{"compound": "AcFeNi2", "space_group": "No. 166", "method": "DFT (PBEsol)", "bulk modulus K [GPa]": 96}